| formula | symmetry | functional | result |
|---|---|---|---|
| hexagonal DyCo6Ge6 | P6/mmm | r2SCAN | number of electrons in occupied 4p states per Ge atom 2.9; DOS-weighted average of E − EF over occupied Ge 4p states -4.17 eV |
| tetragonal CsLiTe2 | I-42d | r2SCAN+rVV10 | optical dielectric constant (real part, 633 nm) 2.4; imaginary relative permittivity (2nk) at 633 nm 0.72 |